First-principles data

With DD-PBE0, we obtain for substitutional Cl on the O site in amorphous In-Ga-O (In:Ga = 3:1) (remark: a learned potential made the glass; not checked against measurements) a standard deviation over sites of the reaction energy of filling the O vacancy (from ½Cl2, charge +2 when empty and +1 when filled, Fermi level at the conduction band minimum) of 0.61 eV.

With HSE, we obtain for one F atom replacing one O atom in amorphous In-Ga-Zn oxide (In:Ga:Zn atomic ratio 5:1:3) (remark: a learned potential made the glass; not checked against measurements; the sites that gave a value needn't be typical) a standard deviation over sites of the reaction energy of filling the O vacancy (from ½F2, charge +2 when empty and +1 when filled, Fermi level at the conduction band minimum) of 0.36 eV.

With DD-PBE0, we obtain for one Cl atom replacing one O atom in amorphous In-Ga-Zn oxide (In:Ga:Zn atomic ratio 10:1:1) (remark: a learned potential made the glass; not checked against measurements; the sites that gave a value needn't be typical) a standard deviation over sites of the reaction energy of filling the O vacancy (from ½Cl2, charge 0 when empty and +1 when filled, Fermi level at the conduction band minimum) of 0.95 eV and a standard deviation over sites of the reaction energy of filling the O vacancy (from ½Cl2, charge +2 when empty and +1 when filled, Fermi level at the conduction band minimum) of 0.28 eV.

With HISS, we obtain for substitutional Cl at the O site in low-density amorphous InGaZnO4 (ρ = 5.24 g/cm³) (remark: a learned potential made the glass; not checked against measurements) a standard deviation over sites of the reaction energy of filling the O vacancy (from ½Cl2, charge +2 when empty and +1 when filled, Fermi level at the conduction band minimum) of 0.39 eV.